Computed values

Sr5Ge2N6 in C2/c was studied in r2SCAN, where its C44 equals 40.1 GPa, its C55 equals 45.3 GPa, its C66 equals 38.7 GPa, its C15 equals -0.6 GPa, its C25 equals -5.2 GPa and its C35 equals -17.2 GPa.
Pb₂Zr₃S₈ in No. 12 was studied in r2SCAN+rVV10, where its C46 equals 3.1 GPa.
Within r2SCAN, BaGaO(BO₃) in No. 56 is found to have a C44 of 15.2 GPa, a C55 of 32.0 GPa and a C66 of 13.7 GPa.
Within r2SCAN, Mg2PdAu in Fm-3m is found to have a C11 of 118 GPa, a C12 of 90.7 GPa and a C44 of 60.6 GPa.
Within r2SCAN+U, Bi₂ZnCrO₆ in No. 8 is found to have a C46 of -1.8 GPa.
Ca₅Pd₄In in No. 123 was studied in r2SCAN, where its C11 equals 83.8 GPa, its C12 equals 38.0 GPa, its C13 equals 47.8 GPa, its C33 equals 58.6 GPa, its C44 equals 26.7 GPa and its C66 equals 30.9 GPa.
LiFeP2O7 in P21 was studied in r2SCAN+U, where its C46 equals -9.2 GPa.
YSc₂N in No. 166 was studied in r2SCAN, where its C11 equals 166 GPa, its C12 equals 57.6 GPa, its C13 equals 23.7 GPa, its C33 equals 155 GPa, its C44 equals 18.0 GPa and its C14 equals 6.9 GPa.
Within r2SCAN, KYP₄O₁₂ in No. 4 is found to have a C46 of -3.9 GPa.
NbO₂ in No. 14 was studied in r2SCAN, where its C46 equals -2.9 GPa.
Y₅ScAu₆ in No. 71 was studied in r2SCAN, where its C11 equals 138 GPa, its C12 equals 78.7 GPa, its C13 equals 73.0 GPa, its C22 equals 138 GPa, its C23 equals 77.6 GPa and its C33 equals 133 GPa.
Within r2SCAN+rVV10, Sr₂Y₂Bi₂P in No. 139 is found to have a C11 of 116 GPa, a C12 of 13.6 GPa, a C13 of 13.4 GPa, a C33 of 97.0 GPa, a C44 of 14.8 GPa and a C66 of 21.8 GPa.